First-principles data

compound, system, theory, remark, result
oxygen vacancy near the a-Al2O3/a-In3GaZn2O8 interface, "5.1 Å into the amorphous Al2O3 from interface 2, total charge +2, reaction: H in the O vacancy + H on a nearby anion → the vacancy + H2", r²SCAN + transition-state theory with a kT/h prefactor, one path at one site in one model; the H2 is bound to the site; an end point may not be fully relaxed; not checked against measurements, log10 of the forward rate constant (s⁻¹) from the ZPE-corrected barrier at 125 °C 2.8; log10 of the forward rate constant (s⁻¹) from the ZPE-corrected barrier at 400 °C 7.1
gas-phase dissociative ionization e⁻ + Mo(NtBu)(NH2)2 → Mo(NH2)2 + NtBu⁺ (rearranged) + 2 e⁻, -, PBE0-D3(BJ)//ωB97X-D3(BJ), not checked against measurements; a ground state's spin is unsure, thermochemical onset at 0 K 10.12 eV